α-Al$_2$O$_3$ (R$\bar{3}$c, #167), Rh at the Al position (Rh$_{\mathrm{Al}}$), charge +2, spin 1, about C1 symmetry, nucleus: Rh with 6 O at 1.84 to 1.98 Å, part of the defect and with the most spin by DD-PBE0 on HSE06 geometries (remark: transition-metal guests' couplings missed their lab check; the orbital term is left out, and may be large) → isotropic ¹⁰³Rh hyperfine coupling a 42.3 MHz, anisotropic ¹⁰³Rh hyperfine constant b (A∥ = a + 2b) -11.3 MHz